DFT results

| Crystal | Symmetry | System | Theory | Remark | Vacuum work function [eV] |
|---|---|---|---|---|---|
| MoCrCN | P3m1, #156 | (11-20) surface, 4.2 Å slab | vdW-DF-cx | doubtful | 4.29 |